Simulation summary

| Crystal | Symmetry | Case | Functional | Remark | Result |
|---|---|---|---|---|---|
| IrSi | Pnma | interstitial F, most stable site, F taken from HF with release of H2 | r2SCAN+rVV10 on rescaled r2SCAN geometries | not checked against measurements | E$_{sol}$ (no ZPE) 3.28 eV; zero-point-corrected dissolution energy (zero-point term from r²SCAN) 3.22 eV |
| AlP | F-43m | (111) surface, 19.0 Å slab, with a stepped cut in a cell of 7.74 × 7.74 Å at 60°, on one of the slab's two faces, for the Al atom 0.09 Å below the outermost atom | r²SCAN | may depend on the slab's thickness | Bader effective charge Q 2.04 e; shortest Al-P interatomic distance 2.284 Å |
| the transition state of the gas-phase protolysis HfI4 + PH3 → Hf(PH2)I3 + HI | - | singlet path | ωB97X-D3(BJ) | - | distance between the Hf and I atoms of the bond being broken 2.99 Å; Mayer bond order for the Hf-I bond being cleaved 0.48; distance between the H and P atoms of the bond being broken 1.98 Å; Mayer bond order for the H-P bond being cleaved 0.23; distance between the Hf and P atoms of the bond being made 2.62 Å; Mayer's bond order for the nascent hafnium-phosphorus bond 0.89 |
| BP/WSSe heterobilayer (BP above, WSSe ordered S–W–Se bottom to top) in the AbA Ba stacking | - | stacking written from the bottom layer up, anion sites capitalized, lattice mismatch fully accommodated by strain | rev-vdW-DF2 with spin-orbit coupling | not checked against measurements | calculated VBM–CBM gap 0.61 eV |